Relaxed structures from a DFT study of H2 adsorbed on Ru(10-15) precovered with 1.8 dmbd per nm²

They can include metastable forms and reference structures, such as a clean host or a free molecule. Learned potentials proposed many of the starting structures, and made any amorphous part.

A slab (C18H32Ru100), relaxed in rev-vdW-DF2 with the first 50 atoms held:
150
Lattice="14.2115 0 0 -6.4626 11.9131 0 0 0 25" pbc="T T F"
Ru 7.378 0.919 6
Ru 6.086 3.301 6
Ru 4.793 5.684 6
Ru 3.501 8.067 6
Ru 2.208 10.449 6
Ru 0.273 0.148 6.134
Ru -1.02 2.53 6.134
Ru -2.312 4.913 6.134
Ru -3.605 7.296 6.134
Ru -4.897 9.678 6.134
Ru 4.793 1.058 6.803
Ru 3.501 3.441 6.803
Ru 2.208 5.824 6.803
Ru 0.916 8.206 6.803
Ru -0.377 10.589 6.803
Ru 11.899 0.287 6.937
Ru 10.607 2.67 6.937
Ru 9.314 5.053 6.937
Ru 8.022 7.435 6.937
Ru 6.729 9.818 6.937
Ru 2.208 1.198 7.607
Ru 0.916 3.581 7.607
Ru -0.377 5.963 7.607
Ru -1.669 8.346 7.607
Ru -2.962 10.729 7.607
Ru 9.314 0.427 7.741
Ru 8.022 2.81 7.741
Ru 6.729 5.192 7.741
Ru 5.437 7.575 7.741
Ru 4.144 9.957 7.741
Ru -0.377 1.338 8.411
Ru -1.669 3.72 8.411
Ru -2.962 6.103 8.411
Ru -4.254 8.485 8.411
Ru -5.547 10.868 8.411
Ru 6.729 0.567 8.544
Ru 5.437 2.949 8.544
Ru 4.144 5.332 8.544
Ru 2.852 7.714 8.544
Ru 1.559 10.097 8.544
Ru 11.25 1.477 9.214
Ru 9.957 3.86 9.214
Ru 8.665 6.242 9.214
Ru 7.372 8.625 9.214
Ru 6.08 11.008 9.214
Ru 4.144 0.706 9.348
Ru 2.852 3.089 9.348
Ru 1.559 5.471 9.348
Ru 0.267 7.854 9.348
Ru -1.026 10.237 9.348
Ru 8.678 1.617 10.015
Ru 7.377 4.005 10.021
Ru 6.087 6.38 10.017
Ru 4.798 8.769 10.009
Ru 3.5 11.152 10.015
Ru 1.563 0.841 10.123
Ru 0.265 3.228 10.124
Ru -1.019 5.608 10.115
Ru -2.304 7.996 10.122
Ru -3.602 10.379 10.123
Ru 6.086 1.756 10.766
Ru 4.789 4.131 10.774
Ru 3.496 6.517 10.793
Ru 2.203 8.903 10.791
Ru 0.911 11.292 10.785
Ru 11.877 3.37 10.932
Ru 10.586 5.757 10.944
Ru 9.293 8.13 10.949
Ru 8.011 10.504 10.932
Ru 13.172 0.976 10.96
Ru 3.469 1.889 11.626
Ru 2.162 4.261 11.617
Ru 0.9 6.641 11.649
Ru -0.399 9.043 11.643
Ru -1.696 11.434 11.648
Ru 10.592 1.122 11.723
Ru 9.284 3.495 11.707
Ru 7.997 5.877 11.726
Ru 6.693 8.255 11.72
Ru 5.423 10.641 11.712
Ru 0.873 2.035 12.334
Ru -0.412 4.393 12.334
Ru -1.667 6.799 12.315
Ru -2.967 9.149 12.329
Ru -4.279 11.564 12.324
Ru 7.98 1.224 12.468
Ru 6.687 3.618 12.463
Ru 5.404 6.003 12.462
Ru 4.111 8.388 12.482
Ru 2.821 10.784 12.465
Ru 12.612 2.238 13.149
Ru 10.067 6.978 13.114
Ru 8.738 9.325 13.139
Ru 11.274 4.597 13.153
Ru 0.307 10.982 13.25
Ru 7.429 11.698 13.165
Ru 5.46 1.392 13.283
Ru 4.147 3.789 13.292
Ru 2.894 6.169 13.262
Ru 1.596 8.562 13.257
H 3.119 7.851 14.089
H 1.199 9.905 14.394
H 9.035 3.391 14.804
H 9.702 1.762 14.944
H 5.356 9.527 14.93
C 10.435 5.654 15.03
H 6.573 7.749 15.037
H 2.436 2.072 15.122
C 11.209 3.297 15.157
C 3.42 4.624 15.206
C 8.112 9.273 15.236
C -4.674 9.36 15.177
C 7.297 10.485 15.207
C 12.244 2.298 15.255
C 4.604 2.404 15.328
C 9.791 2.79 15.328
H 6.802 4.212 15.286
C 11.512 4.706 15.267
H 9.413 5.341 15.267
H -4.155 10.306 15.343
H 5.265 11.254 15.275
C -6.322 11.784 15.276
H 3.4 0.615 15.4
C 5.811 1.611 15.396
C 4.646 3.865 15.366
H 2.455 4.162 15.433
H -0.522 4.646 15.423
H -3.528 6.663 15.397
H 3.481 5.678 15.527
H -1.23 6.264 15.527
H -4.098 8.502 15.522
C 5.822 10.338 15.507
H -5.25 11.866 15.458
H 11.896 1.32 15.601
H 6.761 2.103 15.616
H 5.823 5.656 15.585
H 8.149 7.137 15.561
C 3.312 1.681 15.659
H -1.013 2.599 15.704
C 7.454 7.98 15.655
H 13.775 0.655 15.757
C 5.902 4.582 15.802
C -1.383 5.211 15.809
H 5.717 0.627 15.87
H 9.545 2.78 16.408
H 5.682 10.112 16.582
H 3.119 1.756 16.746
H 7.126 8.042 16.71
H 6.055 4.454 16.89
H -1.377 5.141 16.913

A slab (C18H32Ru100), relaxed in rev-vdW-DF2 with the first 50 atoms held:
150
Lattice="14.2115 0 0 -6.4626 11.9131 0 0 0 25" pbc="T T F"
Ru 7.378 0.919 6
Ru 6.086 3.301 6
Ru 4.793 5.684 6
Ru 3.501 8.067 6
Ru 2.208 10.449 6
Ru 0.273 0.148 6.134
Ru -1.02 2.53 6.134
Ru -2.312 4.913 6.134
Ru -3.605 7.296 6.134
Ru -4.897 9.678 6.134
Ru 4.793 1.058 6.803
Ru 3.501 3.441 6.803
Ru 2.208 5.824 6.803
Ru 0.916 8.206 6.803
Ru -0.377 10.589 6.803
Ru 11.899 0.287 6.937
Ru 10.607 2.67 6.937
Ru 9.314 5.053 6.937
Ru 8.022 7.435 6.937
Ru 6.729 9.818 6.937
Ru 2.208 1.198 7.607
Ru 0.916 3.581 7.607
Ru -0.377 5.963 7.607
Ru -1.669 8.346 7.607
Ru -2.962 10.729 7.607
Ru 9.314 0.427 7.741
Ru 8.022 2.81 7.741
Ru 6.729 5.192 7.741
Ru 5.437 7.575 7.741
Ru 4.144 9.957 7.741
Ru -0.377 1.338 8.411
Ru -1.669 3.72 8.411
Ru -2.962 6.103 8.411
Ru -4.254 8.485 8.411
Ru -5.547 10.868 8.411
Ru 6.729 0.567 8.544
Ru 5.437 2.949 8.544
Ru 4.144 5.332 8.544
Ru 2.852 7.714 8.544
Ru 1.559 10.097 8.544
Ru 11.25 1.477 9.214
Ru 9.957 3.86 9.214
Ru 8.665 6.242 9.214
Ru 7.372 8.625 9.214
Ru 6.08 11.008 9.214
Ru 4.144 0.706 9.348
Ru 2.852 3.089 9.348
Ru 1.559 5.471 9.348
Ru 0.267 7.854 9.348
Ru -1.026 10.237 9.348
Ru 8.673 1.608 10.013
Ru 7.377 4.007 10.022
Ru 6.088 6.381 10.018
Ru 4.786 8.772 10.008
Ru 3.504 11.153 9.997
Ru 1.565 0.843 10.121
Ru 0.271 3.228 10.123
Ru -1.015 5.61 10.11
Ru -2.303 7.999 10.122
Ru -3.597 10.381 10.123
Ru 6.083 1.759 10.77
Ru 4.787 4.132 10.777
Ru 3.497 6.517 10.797
Ru 2.202 8.895 10.793
Ru 0.902 11.295 10.788
Ru 11.878 3.368 10.931
Ru 10.585 5.755 10.944
Ru 8.01 10.507 10.933
Ru 13.173 0.976 10.963
Ru 9.291 8.131 10.951
Ru 3.471 1.884 11.625
Ru 2.165 4.27 11.615
Ru -0.394 9.035 11.645
Ru 10.603 1.137 11.707
Ru 9.282 3.491 11.705
Ru 7.993 5.877 11.727
Ru 0.901 6.655 11.664
Ru 6.689 8.26 11.723
Ru 5.442 10.643 11.703
Ru -1.69 11.432 11.662
Ru 0.878 2.037 12.332
Ru -0.409 4.395 12.327
Ru -1.674 6.795 12.314
Ru -2.969 9.146 12.328
Ru -4.273 11.566 12.319
Ru 7.955 1.248 12.466
Ru 6.686 3.614 12.466
Ru 5.403 6.019 12.462
Ru 4.098 8.349 12.473
Ru 2.82 10.778 12.544
Ru 10.063 6.973 13.111
Ru 8.744 9.332 13.14
Ru 12.619 2.242 13.152
Ru 11.273 4.595 13.153
Ru 1.597 8.55 13.237
Ru 0.293 10.951 13.231
Ru 7.437 11.701 13.169
Ru 5.448 1.404 13.294
Ru 4.143 3.792 13.287
Ru 2.874 6.206 13.268
H 3.82 11.319 13.82
H 3.053 10.918 14.239
H 9.047 3.35 14.805
H 9.74 1.735 14.955
C 10.408 5.636 15.023
H 5.396 9.593 14.987
H 2.364 2.26 15.129
C 3.428 4.776 15.147
H 6.619 7.791 15.113
C 11.224 3.295 15.158
C -4.608 9.383 15.154
C 7.363 10.505 15.241
C 12.276 2.312 15.261
C 4.544 2.527 15.337
C 9.814 2.766 15.334
C 4.636 3.983 15.346
H 6.804 4.243 15.282
C 11.502 4.709 15.267
H 9.391 5.306 15.251
C 8.179 9.294 15.251
H -4.087 10.331 15.304
C -6.262 11.807 15.268
H 3.287 0.779 15.418
C 5.723 1.688 15.413
H 2.456 4.36 15.431
H -0.531 4.688 15.429
H 3.536 5.844 15.438
H -3.577 6.649 15.396
H -5.186 11.894 15.416
H 5.877 5.737 15.491
H -1.269 6.293 15.53
H -4.02 8.528 15.488
H 5.362 11.295 15.483
H 11.946 1.335 15.627
H 6.685 2.151 15.646
H 8.209 7.155 15.563
C 5.905 10.35 15.604
C 3.228 1.848 15.67
H -0.983 2.633 15.701
C 7.529 8.005 15.693
H -0.364 0.684 15.755
C 5.911 4.673 15.764
C -1.404 5.237 15.812
H 5.587 0.718 15.906
H 9.568 2.758 16.413
H 5.813 10.04 16.662
H 3.035 1.937 16.756
H 7.249 8.062 16.762
H 6.044 4.596 16.86
H -1.4 5.169 16.916

A slab (C18H32Ru100), relaxed in rev-vdW-DF2 with the first 50 atoms held:
150
Lattice="14.2115 0 0 -6.4626 11.9131 0 0 0 25" pbc="T T F"
Ru 7.378 0.919 6
Ru 6.086 3.301 6
Ru 4.793 5.684 6
Ru 3.501 8.067 6
Ru 2.208 10.449 6
Ru 0.273 0.148 6.134
Ru -1.02 2.53 6.134
Ru -2.312 4.913 6.134
Ru -3.605 7.296 6.134
Ru -4.897 9.678 6.134
Ru 4.793 1.058 6.803
Ru 3.501 3.441 6.803
Ru 2.208 5.824 6.803
Ru 0.916 8.206 6.803
Ru -0.377 10.589 6.803
Ru 11.899 0.287 6.937
Ru 10.607 2.67 6.937
Ru 9.314 5.053 6.937
Ru 8.022 7.435 6.937
Ru 6.729 9.818 6.937
Ru 2.208 1.198 7.607
Ru 0.916 3.581 7.607
Ru -0.377 5.963 7.607
Ru -1.669 8.346 7.607
Ru -2.962 10.729 7.607
Ru 9.314 0.427 7.741
Ru 8.022 2.81 7.741
Ru 6.729 5.192 7.741
Ru 5.437 7.575 7.741
Ru 4.144 9.957 7.741
Ru -0.377 1.338 8.411
Ru -1.669 3.72 8.411
Ru -2.962 6.103 8.411
Ru -4.254 8.485 8.411
Ru -5.547 10.868 8.411
Ru 6.729 0.567 8.544
Ru 5.437 2.949 8.544
Ru 4.144 5.332 8.544
Ru 2.852 7.714 8.544
Ru 1.559 10.097 8.544
Ru 11.25 1.477 9.214
Ru 9.957 3.86 9.214
Ru 8.665 6.242 9.214
Ru 7.372 8.625 9.214
Ru 6.08 11.008 9.214
Ru 4.144 0.706 9.348
Ru 2.852 3.089 9.348
Ru 1.559 5.471 9.348
Ru 0.267 7.854 9.348
Ru -1.026 10.237 9.348
Ru 8.671 1.623 10.011
Ru 7.381 4.005 10.011
Ru 6.092 6.379 10.017
Ru 4.792 8.769 10.023
Ru 3.501 11.149 10.019
Ru 1.575 0.852 10.122
Ru 0.278 3.234 10.124
Ru -1.022 5.608 10.122
Ru -2.316 7.993 10.124
Ru -3.601 10.374 10.111
Ru 6.083 1.756 10.793
Ru 4.793 4.145 10.792
Ru 3.498 6.519 10.768
Ru 2.202 8.897 10.776
Ru 0.907 11.284 10.793
Ru 11.887 3.358 10.934
Ru 9.291 8.134 10.934
Ru 7.999 10.522 10.944
Ru 13.168 0.983 10.95
Ru 10.587 5.742 10.962
Ru 0.886 6.648 11.626
Ru -0.421 9.036 11.616
Ru 10.57 1.112 11.722
Ru 3.481 1.886 11.654
Ru 9.304 3.496 11.714
Ru 2.187 4.286 11.653
Ru 8.011 5.888 11.723
Ru 6.696 8.26 11.706
Ru 5.408 10.643 11.725
Ru -1.683 11.415 11.654
Ru 0.909 2.003 12.329
Ru -0.399 4.416 12.322
Ru -1.709 6.803 12.333
Ru -2.996 9.16 12.329
Ru -4.258 11.563 12.315
Ru 7.97 1.226 12.477
Ru 6.683 3.618 12.472
Ru 5.391 5.993 12.474
Ru 4.098 8.381 12.465
Ru 2.816 10.781 12.46
Ru 12.616 2.182 13.14
Ru 7.477 11.743 13.111
Ru 5.491 1.435 13.232
Ru 4.208 3.801 13.229
Ru 11.312 4.557 13.166
Ru 10.03 7.01 13.154
Ru 8.68 9.362 13.15
Ru 2.874 6.171 13.294
Ru 1.557 8.558 13.287
Ru 0.294 10.978 13.265
H 6.456 8.068 14.804
H 10.414 0.675 15.049
H 9.229 2.466 14.956
H 7.185 6.467 14.958
C 7.77 10.389 15.008
H -0.212 7.007 15.134
C 0.83 9.533 15.146
C -0.8 2.223 15.18
C 11.985 2.163 15.241
C 11.19 3.389 15.217
C 8.631 8.062 15.162
H 6.754 10.04 15.216
H -0.264 3.161 15.338
H 9.172 4.193 15.305
C -2.402 4.675 15.268
C 9.704 7.104 15.268
C 1.966 7.293 15.337
C 7.234 7.501 15.335
C 2.044 8.75 15.348
H 4.209 9.035 15.285
C 8.879 9.483 15.266
H -1.327 4.734 15.431
H 0.725 5.533 15.415
C 3.155 6.467 15.41
H -0.14 9.109 15.421
H -3.156 9.515 15.444
H 0.927 10.6 15.441
H 7.969 11.405 15.387
H -0.238 1.357 15.528
C 9.716 3.268 15.532
H 3.264 10.517 15.5
H -3.934 11.101 15.542
H 11.98 0.025 15.56
H 9.396 6.123 15.641
H 4.112 6.939 15.64
C 11.304 0.882 15.661
H -2.951 5.48 15.747
C 0.658 6.6 15.671
H -3.558 7.448 15.696
C 3.311 9.452 15.769
C -4.044 10.042 15.822
H 3.03 5.495 15.903
H 7.109 1.219 16.365
H 6.986 7.489 16.414
H 9.581 3.042 16.607
H 10.983 0.949 16.718
H 0.468 6.684 16.758
H 3.445 9.374 16.864
H -4.046 9.972 16.926
H 7.209 1.095 17.102

A slab (C18H32Ru100), relaxed in rev-vdW-DF2 with the first 50 atoms held:
150
Lattice="14.2115 0 0 -6.4626 11.9131 0 0 0 25" pbc="T T F"
Ru 7.378 0.919 6
Ru 6.086 3.301 6
Ru 4.793 5.684 6
Ru 3.501 8.067 6
Ru 2.208 10.449 6
Ru 0.273 0.148 6.134
Ru -1.02 2.53 6.134
Ru -2.312 4.913 6.134
Ru -3.605 7.296 6.134
Ru -4.897 9.678 6.134
Ru 4.793 1.058 6.803
Ru 3.501 3.441 6.803
Ru 2.208 5.824 6.803
Ru 0.916 8.206 6.803
Ru -0.377 10.589 6.803
Ru 11.899 0.287 6.937
Ru 10.607 2.67 6.937
Ru 9.314 5.053 6.937
Ru 8.022 7.435 6.937
Ru 6.729 9.818 6.937
Ru 2.208 1.198 7.607
Ru 0.916 3.581 7.607
Ru -0.377 5.963 7.607
Ru -1.669 8.346 7.607
Ru -2.962 10.729 7.607
Ru 9.314 0.427 7.741
Ru 8.022 2.81 7.741
Ru 6.729 5.192 7.741
Ru 5.437 7.575 7.741
Ru 4.144 9.957 7.741
Ru -0.377 1.338 8.411
Ru -1.669 3.72 8.411
Ru -2.962 6.103 8.411
Ru -4.254 8.485 8.411
Ru -5.547 10.868 8.411
Ru 6.729 0.567 8.544
Ru 5.437 2.949 8.544
Ru 4.144 5.332 8.544
Ru 2.852 7.714 8.544
Ru 1.559 10.097 8.544
Ru 11.25 1.477 9.214
Ru 9.957 3.86 9.214
Ru 8.665 6.242 9.214
Ru 7.372 8.625 9.214
Ru 6.08 11.008 9.214
Ru 4.144 0.706 9.348
Ru 2.852 3.089 9.348
Ru 1.559 5.471 9.348
Ru 0.267 7.854 9.348
Ru -1.026 10.237 9.348
Ru 8.677 1.616 10.016
Ru 7.377 4.004 10.024
Ru 6.087 6.381 10.018
Ru 4.793 8.768 10.019
Ru 3.5 11.152 10.02
Ru 1.563 0.843 10.123
Ru 0.269 3.228 10.126
Ru -1.018 5.607 10.109
Ru -2.307 7.998 10.12
Ru -3.599 10.381 10.125
Ru 6.083 1.758 10.765
Ru 4.79 4.128 10.774
Ru 3.487 6.521 10.789
Ru 2.217 8.909 10.77
Ru 0.914 11.284 10.786
Ru 11.876 3.369 10.934
Ru 10.586 5.757 10.945
Ru 8.01 10.505 10.932
Ru 13.173 0.977 10.96
Ru 9.291 8.129 10.951
Ru 3.47 1.883 11.627
Ru 2.164 4.277 11.621
Ru 0.906 6.646 11.648
Ru -0.408 9.043 11.638
Ru 10.593 1.119 11.724
Ru 9.283 3.495 11.708
Ru 7.995 5.877 11.727
Ru 6.689 8.258 11.724
Ru 5.426 10.643 11.714
Ru -1.686 11.43 11.657
Ru 0.876 2.037 12.334
Ru -0.415 4.392 12.334
Ru -1.66 6.805 12.309
Ru -2.975 9.147 12.332
Ru -4.276 11.564 12.323
Ru 7.973 1.22 12.471
Ru 6.685 3.614 12.466
Ru 5.397 6.009 12.46
Ru 4.101 8.368 12.475
Ru 2.809 10.774 12.47
Ru 10.067 6.976 13.113
Ru 8.734 9.326 13.139
Ru 12.614 2.239 13.151
Ru 11.273 4.598 13.153
Ru 0.313 10.963 13.23
Ru 7.43 11.7 13.165
Ru 5.455 1.397 13.289
Ru 4.146 3.789 13.287
Ru 2.89 6.185 13.263
Ru 1.591 8.567 13.282
H 9.039 3.373 14.807
H 9.719 1.75 14.948
H 2.053 8.467 14.946
H 1.528 9.262 14.869
H 5.353 9.539 14.924
C 10.422 5.649 15.026
H 6.569 7.757 15.03
H 2.378 2.21 15.119
C 11.214 3.297 15.157
C 3.448 4.724 15.171
C 8.108 9.278 15.236
C -4.677 9.362 15.177
C 7.296 10.492 15.208
C 12.257 2.306 15.259
C 4.559 2.468 15.331
C 9.8 2.779 15.331
H 6.817 4.188 15.271
C 11.506 4.709 15.266
H 9.402 5.328 15.261
H -4.155 10.306 15.342
H 5.266 11.266 15.276
C -6.32 11.788 15.275
H 3.295 0.723 15.392
C 5.738 1.632 15.411
C 4.651 3.926 15.353
H 2.473 4.309 15.445
H -0.528 4.665 15.43
H -3.55 6.659 15.396
H 5.892 5.676 15.524
H 3.56 5.788 15.463
H -1.247 6.278 15.525
H -4.103 8.502 15.521
C 5.82 10.347 15.507
H -5.248 11.867 15.456
H 11.916 1.328 15.609
H 8.142 7.143 15.565
C 3.241 1.789 15.656
H 6.699 2.09 15.654
H -1.001 2.615 15.704
C 7.447 7.987 15.653
H 13.781 0.662 15.756
C 5.93 4.606 15.773
C -1.394 5.225 15.811
H 5.598 0.654 15.888
H 9.555 2.768 16.411
H 5.677 10.118 16.58
H 3.048 1.867 16.743
H 7.112 8.05 16.706
H 6.077 4.504 16.865
H -1.392 5.159 16.915

A slab (C18H32Ru100), relaxed in rev-vdW-DF2 with the first 50 atoms held:
150
Lattice="14.2115 0 0 -6.4626 11.9131 0 0 0 27.5" pbc="T T F"
Ru 7.378 0.919 6
Ru 6.086 3.301 6
Ru 4.793 5.684 6
Ru 3.501 8.067 6
Ru 2.208 10.449 6
Ru 0.273 0.148 6.134
Ru -1.02 2.53 6.134
Ru -2.312 4.913 6.134
Ru -3.605 7.296 6.134
Ru -4.897 9.678 6.134
Ru 4.793 1.058 6.803
Ru 3.501 3.441 6.803
Ru 2.208 5.824 6.803
Ru 0.916 8.206 6.803
Ru -0.377 10.589 6.803
Ru 11.899 0.287 6.937
Ru 10.607 2.67 6.937
Ru 9.314 5.053 6.937
Ru 8.022 7.435 6.937
Ru 6.729 9.818 6.937
Ru 2.208 1.198 7.607
Ru 0.916 3.581 7.607
Ru -0.377 5.963 7.607
Ru -1.669 8.346 7.607
Ru -2.962 10.729 7.607
Ru 9.314 0.427 7.741
Ru 8.022 2.81 7.741
Ru 6.729 5.192 7.741
Ru 5.437 7.575 7.741
Ru 4.144 9.957 7.741
Ru -0.377 1.338 8.41
Ru -1.669 3.72 8.41
Ru -2.962 6.103 8.41
Ru -4.254 8.485 8.41
Ru -5.547 10.868 8.41
Ru 6.729 0.567 8.544
Ru 5.437 2.949 8.544
Ru 4.144 5.332 8.544
Ru 2.852 7.714 8.544
Ru 1.559 10.097 8.544
Ru 11.25 1.477 9.214
Ru 9.957 3.86 9.214
Ru 8.665 6.242 9.214
Ru 7.372 8.625 9.214
Ru 6.08 11.008 9.214
Ru 4.144 0.706 9.348
Ru 2.852 3.089 9.348
Ru 1.559 5.471 9.348
Ru 0.267 7.854 9.348
Ru -1.026 10.237 9.348
Ru 8.674 1.623 10.011
Ru 7.384 3.996 10.017
Ru 6.084 6.386 10.023
Ru 4.793 8.766 10.018
Ru 3.502 11.153 10.011
Ru 1.571 0.851 10.124
Ru 0.27 3.225 10.122
Ru -1.023 5.61 10.124
Ru -2.309 7.991 10.111
Ru -3.595 10.383 10.121
Ru 6.085 1.763 10.792
Ru 4.791 4.137 10.768
Ru 3.496 6.515 10.776
Ru 2.2 8.902 10.794
Ru 0.913 11.287 10.793
Ru 13.18 0.975 10.934
Ru 10.581 5.752 10.931
Ru 9.292 8.138 10.945
Ru 11.881 3.36 10.96
Ru 7.998 10.513 10.95
Ru 2.179 4.267 11.624
Ru 0.873 6.654 11.615
Ru 10.595 1.113 11.714
Ru 3.479 1.903 11.652
Ru 9.3 3.506 11.725
Ru 7.989 5.877 11.706
Ru 6.699 8.26 11.726
Ru -0.39 9.033 11.654
Ru 5.4 10.642 11.722
Ru -1.687 11.417 11.655
Ru 0.895 2.035 12.322
Ru -0.411 4.422 12.332
Ru -1.702 6.777 12.329
Ru -2.964 9.18 12.313
Ru -4.261 11.533 12.327
Ru 7.974 1.237 12.473
Ru 6.683 3.611 12.474
Ru 5.39 5.996 12.466
Ru 4.108 8.398 12.461
Ru 2.8 10.755 12.476
Ru 11.32 4.622 13.149
Ru 8.772 9.359 13.108
Ru 7.448 11.711 13.142
Ru 5.499 1.418 13.229
Ru 12.606 2.177 13.165
Ru 9.979 6.982 13.152
Ru 0.322 10.966 13.233
Ru 4.163 3.785 13.297
Ru 2.848 6.174 13.286
Ru 1.588 8.594 13.266
H 7.771 5.713 14.822
H 10.542 0.036 14.946
H 8.478 4.103 14.981
C 9.12 8.016 15.025
H 1.092 4.594 15.13
H 5.291 10.16 15.059
C 12.496 0.975 15.213
C 9.949 5.677 15.163
C 2.129 7.13 15.153
C 6.841 11.671 15.242
C -5.944 11.75 15.172
H 1.045 0.78 15.333
H 10.471 1.761 15.303
C -1.113 2.27 15.268
C 11.007 4.702 15.265
C 3.269 4.889 15.336
C 3.345 6.349 15.344
H 5.51 6.636 15.278
C 10.22 7.095 15.262
H 8.105 7.68 15.255
H -0.039 2.342 15.436
H 2.031 3.126 15.434
C 4.459 4.066 15.414
C 8.545 5.138 15.351
H 1.161 6.703 15.429
H -1.812 7.087 15.415
H 2.223 8.198 15.448
H -4.871 9.031 15.393
C 11.022 0.839 15.526
H 4.565 8.115 15.503
H -2.559 8.689 15.506
H -5.37 10.889 15.515
H 10.687 3.726 15.638
H 5.417 4.539 15.641
H 6.865 9.536 15.578
C 1.961 4.197 15.675
H -2.248 5.033 15.687
C 6.177 10.385 15.671
H 12.536 3.062 15.754
C 4.613 7.049 15.765
C -2.686 7.635 15.797
H 4.336 3.097 15.912
H 8.305 5.138 16.431
H 10.888 0.607 16.6
H 5.855 10.455 16.727
H 1.766 4.294 16.76
H 4.749 6.964 16.86
H -2.674 7.577 16.902
H 0.084 11.472 17.94
H 0.442 11.15 18.517

A slab (C18H32Ru100), relaxed in rev-vdW-DF2 with the first 50 atoms held:
150
Lattice="14.2115 0 0 -6.4626 11.9131 0 0 0 27.5" pbc="T T F"
Ru 7.378 0.919 6
Ru 6.086 3.301 6
Ru 4.793 5.684 6
Ru 3.501 8.067 6
Ru 2.208 10.449 6
Ru 0.273 0.148 6.134
Ru -1.02 2.53 6.134
Ru -2.312 4.913 6.134
Ru -3.605 7.296 6.134
Ru -4.897 9.678 6.134
Ru 4.793 1.058 6.803
Ru 3.501 3.441 6.803
Ru 2.208 5.824 6.803
Ru 0.916 8.206 6.803
Ru -0.377 10.589 6.803
Ru 11.899 0.287 6.937
Ru 10.607 2.67 6.937
Ru 9.314 5.053 6.937
Ru 8.022 7.435 6.937
Ru 6.729 9.818 6.937
Ru 2.208 1.198 7.607
Ru 0.916 3.581 7.607
Ru -0.377 5.963 7.607
Ru -1.669 8.346 7.607
Ru -2.962 10.729 7.607
Ru 9.314 0.427 7.741
Ru 8.022 2.81 7.741
Ru 6.729 5.192 7.741
Ru 5.437 7.575 7.741
Ru 4.144 9.957 7.741
Ru -0.377 1.338 8.41
Ru -1.669 3.72 8.41
Ru -2.962 6.103 8.41
Ru -4.254 8.485 8.41
Ru -5.547 10.868 8.41
Ru 6.729 0.567 8.544
Ru 5.437 2.949 8.544
Ru 4.144 5.332 8.544
Ru 2.852 7.714 8.544
Ru 1.559 10.097 8.544
Ru 11.25 1.477 9.214
Ru 9.957 3.86 9.214
Ru 8.665 6.242 9.214
Ru 7.372 8.625 9.214
Ru 6.08 11.008 9.214
Ru 4.144 0.706 9.348
Ru 2.852 3.089 9.348
Ru 1.559 5.471 9.348
Ru 0.267 7.854 9.348
Ru -1.026 10.237 9.348
Ru 8.672 1.623 10.011
Ru 7.381 4.005 10.011
Ru 6.092 6.379 10.017
Ru 4.792 8.769 10.023
Ru 3.501 11.149 10.018
Ru 1.575 0.852 10.121
Ru 0.278 3.233 10.124
Ru -1.022 5.608 10.122
Ru -2.316 7.992 10.123
Ru -3.601 10.374 10.111
Ru 6.084 1.757 10.793
Ru 4.793 4.145 10.792
Ru 3.498 6.52 10.769
Ru 2.204 8.898 10.775
Ru 0.907 11.284 10.794
Ru 11.887 3.357 10.934
Ru 9.289 8.134 10.932
Ru 8 10.521 10.945
Ru 13.169 0.982 10.951
Ru 10.589 5.742 10.961
Ru 0.886 6.649 11.625
Ru -0.421 9.036 11.615
Ru 10.571 1.112 11.722
Ru 3.483 1.887 11.655
Ru 9.304 3.496 11.714
Ru 2.186 4.286 11.653
Ru 8.009 5.887 11.723
Ru 6.698 8.26 11.705
Ru 5.407 10.642 11.725
Ru -1.682 11.416 11.654
Ru 0.91 2.002 12.327
Ru -0.399 4.418 12.322
Ru -1.706 6.803 12.333
Ru -2.995 9.16 12.329
Ru -4.257 11.563 12.313
Ru 7.971 1.225 12.476
Ru 6.682 3.62 12.472
Ru 5.392 5.994 12.473
Ru 4.099 8.38 12.465
Ru 2.816 10.781 12.461
Ru 12.62 2.182 13.143
Ru 10.03 7.007 13.149
Ru 7.48 11.741 13.109
Ru 5.492 1.436 13.233
Ru 4.207 3.801 13.229
Ru 11.312 4.559 13.165
Ru 8.684 9.362 13.153
Ru 2.872 6.169 13.296
Ru 1.555 8.557 13.284
Ru 0.295 10.976 13.266
H 6.454 8.108 14.821
H 9.257 2.407 14.941
H 7.154 6.491 14.944
C 7.815 10.398 15.02
H 10.476 0.626 15.07
H -0.195 6.963 15.132
C 0.826 9.51 15.146
C 12.018 2.146 15.244
C -0.768 2.232 15.171
C 11.203 3.358 15.214
C 8.632 8.055 15.158
H 6.796 10.065 15.241
H -0.247 3.179 15.327
H 9.174 4.132 15.296
C -2.415 4.657 15.269
C 9.687 7.077 15.26
C 1.98 7.277 15.336
C 7.226 7.518 15.335
C 2.046 8.737 15.343
H 4.21 9.042 15.283
C 8.909 9.471 15.265
H -1.341 4.736 15.44
H 0.756 5.505 15.444
C 3.175 6.462 15.411
H -0.141 9.076 15.418
H -3.125 9.462 15.42
H 0.91 10.579 15.441
H -6.176 11.412 15.391
H -0.187 1.376 15.512
C 9.73 3.213 15.522
H 3.251 10.514 15.503
H -3.872 11.061 15.549
H 12.054 0.012 15.592
H 9.361 6.098 15.622
H 4.131 6.943 15.632
C 11.362 0.858 15.68
C 0.677 6.577 15.679
H -3.572 7.403 15.695
H 11.228 5.445 15.752
C 3.307 9.448 15.767
C -3.999 10 15.815
H 3.062 5.493 15.912
H 6.987 7.495 16.416
H 9.593 2.982 16.595
H 11.04 0.931 16.736
H 0.483 6.678 16.763
H 3.441 9.367 16.863
H -3.99 9.915 16.917
H -3.919 11.881 18.986
H -3.354 11.611 19.398
